Simulation summary

* Ag3NiBr2F6 in No. 12: DFT-HSE06 max. abs. magnetic moment per Ni atom (within atomic spheres) 0.91 μB, max. abs. magnetic moment per Ag atom (within atomic spheres) 0.42 μB, max. abs. magnetic moment per Br atom (within atomic spheres) 0.23 μB
* Sr3Fe2TiO9 in P4/mmm: DFT-HSE06 max. abs. magnetic moment per Fe atom (within atomic spheres) 3.53 μB
* Ag6CoF12 in No. 2: DFT-HSE06 max. abs. magnetic moment per Co atom (within atomic spheres) 3.16 μB, max. abs. magnetic moment per Ag atom (within atomic spheres) 0.46 μB, max. abs. magnetic moment per F atom (within atomic spheres) 0.14 μB
* SrFePoO6 in No. 5: DFT-HSE06 max. abs. magnetic moment per Fe atom (within atomic spheres) 3.33 μB, max. abs. magnetic moment per O atom (within atomic spheres) 0.12 μB
* AlCrWO6 in No. 163: DFT-HSE06 max. abs. magnetic moment per Cr atom (within atomic spheres) 2.51 μB
* montroseite VO(OH): DFT-HSE06 max. abs. magnetic moment per V atom (within atomic spheres) 1.53 μB
* Na3FeRh2O6 in No. 12: DFT-HSE06 max. abs. magnetic moment per Fe atom (within atomic spheres) 4.06 μB, max. abs. magnetic moment per O atom (within atomic spheres) 0.11 μB
* Rb3Ag2CrCl9 in No. 164: DFT-HSE06 max. abs. magnetic moment per Cr atom (within atomic spheres) 2.82 μB, max. abs. magnetic moment per Ag atom (within atomic spheres) 0.18 μB, max. abs. magnetic moment per Cl atom (within atomic spheres) 0.15 μB
* MnTaNbO6 in No. 18: DFT-HSE06 max. abs. magnetic moment per Mn atom (within atomic spheres) 4.24 μB
* Ba2YMn2F11 in P32: DFT-HSE06 max. abs. magnetic moment per Mn atom (within atomic spheres) 4.19 μB
* Bi2CoO6 in No. 136: DFT-HSE06 max. abs. magnetic moment per Co atom (within atomic spheres) 2.63 μB
* AgNi2RuO6 in No. 146: DFT-HSE06 max. abs. magnetic moment per Ni atom (within atomic spheres) 1.66 μB, max. abs. magnetic moment per Ru atom (within atomic spheres) 1.42 μB, max. abs. magnetic moment per Ag atom (within atomic spheres) 0.60 μB, max. abs. magnetic moment per O atom (within atomic spheres) 0.21 μB